Ce-substituted In2O3 (Ia-3, 3.12% of In atoms replaced, dopant density 9.5×10²⁰ cm⁻³), periodically repeated neutral dopants, site with 6 O neighbors and point symmetry 2, r2SCAN lattice constants of the pristine host, no SOC by LAK on r²SCAN geometries (remark: not checked against measurements; another form is close in energy, and other methods may prefer it; dopant states pin the Fermi level, so the carrier count is an estimate) → Fermi level above the conduction band edge (undoped host with as many electrons in rigid bands) 0.668 eV, density of states at the Fermi level (undoped host with as many electrons in rigid bands) 8.9e+20 per eV per cm³
Ti2AlN (space group P63/mmc), Be on Al's site by RPBE on r²SCAN geometries (remark: not checked against measurements) → solution energy (against bulk Be and bulk Al) 1.19 eV
wurtzite gallium nitride (space group #186), palladium atom occupying a gallium lattice site, charge +1, spin 1, about C3v symmetry, nucleus: Pd with 4 N at 1.97 to 2.06 Å, part of the defect and with the most spin by HSE06 → net spin on the atom (in its Voronoi cell) 0.802 electrons, net s spin on the atom (in its PAW sphere) -0.006 electrons, net p spin on the atom (in its PAW sphere) 0.043 electrons, net d spin on the atom (in its PAW sphere) 0.691 electrons, net f spin on the atom (in its PAW sphere) 0.001 electrons
ferroelectric o-phase (Pca21) Hf0.5Zr0.5O2 (001) layer between two grounded W (110) contacts, film 8 cation planes thick, ordered alloying, bcc W at the film's in-plane lattice constant, sharp monodomain, cubic fluorite reference for P, Ti monolayer substituting the top electrode's film-side first plane, polarization pointing from the bottom interface toward the top by LDA on r²SCAN+rVV10 geometries (remark: not checked against measurements; a band edge is near the Fermi level in r2SCAN+rVV10, so carriers may spill into the film) → out-of-plane electric field in the film (negative if it opposes the polarization) -4.9 MV/cm
first transition structure for solution-phase (water) oxidation of the Si–Ge linkage of SiF3–Ge(GeH3)3, a cluster model of SiGe, by H2O2, 3 further explicit waters, etchant at 1 mol/L, multistep oxidation; at this point: Si-O forms and H transfer by B3LYP-D4/C-PCM → Si-Ge distance (bond to the leaving group) 2.402 Å, magnitude of the imaginary frequency 442 cm-1, Si-O distance (forming bond) 1.901 Å, angle between the forming bond and the bond to the leaving group 87 degrees
aqueous oxidation of the Si-As bond of SiF3-AsH2 (a cluster model of arsenic-doped silicon) by HO2⁻, stepwise oxidation mechanism, 3 additional explicit waters, etchant concentration 1 mol/L by PBE0-D3(BJ)/SMD//B3LYP-D4 (remark: this method missed its lab check) → Gibbs energy barrier at 25 °C (largest rise from the reactants or any minimum reached first) 29.0 kJ/mol, log10 of the Eyring rate per bond in s⁻¹ (25 °C, 1 mol/L of etchant) 7.7
Be-doped InAlP2 (P-4m2, 1.4×10²¹ cm⁻³, 12.5% of Al sites substituted), ordered alloy, neutral dopants in a periodic supercell, undoped r2SCAN lattice parameters, -42m site symmetry by r2SCAN (remark: not checked against measurements) → mean nearest-neighbor distance of Be 2.255 Å, displacement of Be from the lattice site 0.00 Å, mean nearest-neighbor distance of the replaced atom in the undoped host 2.389 Å
hydroxylated (0001) surface of hexagonal La2O3 with 10.0 OH groups per nm², surface O atom (bonded to H and 2 La; accepting an H bond from O; 0.1 Å below the adsorbate-free surface's top heavy atom) beside reacted SiH2I2 (split into H2ISi (on O) and I (on La)), at a coverage of 0.83/nm² by HSE06 ΔSCF on r²SCAN+rVV10 geometries (remark: its lab check passed, but had no case like this; one of several forms of this termination; the surface is metastable, as it has a lower form; the substrate's O line converged slowly; other products may be lower; a little less sure, as it converged slowly) → core-level O 1s binding-energy shift (relative to the substrate's own line) 2.38 eV
amorphous indium gallium zinc oxide with an atomic ratio of In:Ga:Zn = 1:3:6, O atom (bonded to 1 Ga and 3 Zn at 1.89 to 2.46 Å), non-defective cell, melt-quench realization 6 by r2SCAN (remark: such values missed their lab check; a learned potential made the glass) → quadrupole coupling C_Q of ¹⁷O -4.34 MHz, field-gradient asymmetry η 0.83
otherwise clean (110)-oriented AlAs surface, reaction AsH2* → AsH* + H* (decomposition of an adsorbed fragment; the group's H moves to a surface As atom that is three or more bonds from its site) at two bonded surface atoms (Al-AsH2 and As-H), lateral cell area of 1.36 nm² by r²SCAN+rVV10 → length of the new H-As bond in the product 1.52 Å
Si(100)-(2×1), with one F on each dimer atom, C atom (in C9H17HfN2; bonded to H, 2 C and Hf; one of 5 alike) of reacted HfCp(NMe2)3 (split into C9H17FHfN2 (with F from the slab, with no bond to the surface) and C2H6N (on Si)), coverage 0.85 per nm² by r²SCAN on r²SCAN+rVV10 geometries (remark: other products may be lower) → Bader charge of C (ground state) -0.18 e, Bader charge of C (with the core hole, counting its charge) -1.26 e, adsorbate's gain of Bader electrons with the core hole (which overstates the charge transfer) 0.12, range of the initial-state C 1s shifts over the like atoms (highest less lowest) 0.08 eV
reaction Ir(cod)(Cp)* → Ir(cod)* + (Cp)* on Ir(111) precovered with 1.2 (Cp) per nm², 1.61 nm² cell, cod: 1,5-cyclooctadiene by harmonic transition-state theory on r²SCAN+rVV10//rev-vdW-DF2 (remark: the same calculation in rev-vdW-DF2 missed its lab check on clean surfaces' barriers; DFT didn't follow the whole path; may be too fast, as any rise to the separated fragments isn't counted) → log10 of the forward rate constant in s⁻¹ (200 °C) 0.6, log10 of the forward rate constant in s⁻¹ (300 °C) 2.6, log10 of the forward rate constant in s⁻¹ (400 °C) 4.1